IrRu₂O₆, (0001)-oriented film, approximately 8 Å thick, {111} in cubic notation, with selenium replacing the outermost oxygen / HSE06 / net spin moment 0.33 μB per atom
PuRb₂O₂Br₄ [C2/m, No. 12] / MACE-MPA-0 (machine-learned potential) / maximum zone-centre vibrational frequency of the computational cell 986.2 1/cm
Ga2MnWO8 [Cmmm], (010) surface, 10.0 Å film / r2SCAN+rVV10 / net spin moment 0.25 μB per atom
AlCo₂Ge [Fm-3m, No. 225], Si_Al, 1/8 substitution / PBEsol / mean density of states in a window of roughly ±0.4 eV centred on EF 0.494 states/eV per atom / spin polarization around the Fermi energy 7.69 % / net spin magnetization integrated over the cell 10.23 μ_B / maximum site-projected spin moment 0.694 μ_B
Cu₃NiCo₂ [P3m1, No. 156] / PET-OMat-S (machine-learned potential) / arithmetic mean of the Voigt and Reuss shear moduli 68.25 GPa / VRH Young's modulus 180.6 GPa / elastic stiffness c11 282.1 GPa / elastic stiffness c12 145.7 GPa / elastic stiffness c13 93.18 GPa / elastic stiffness c33 301.3 GPa
Mn3Co2 [C2/c], (001) surface, 8.7 Å film / PET-OMat-S (machine-learned potential) / E_surf 3.02 J m-2
HfZrCTe [P63mc], I substituting for Te, 1 in 8 / r2SCAN+D3(BJ) (remark: doubtful) / energy of substitution 0.87 eV
RuCa₂Si₂ (001) [C2/m, No. 12], d_slab = 8.8 Å / optPBE-vdW (remark: doubtful: it includes the strain energy of another functional's geometry) / E_surf 0.98 J m-2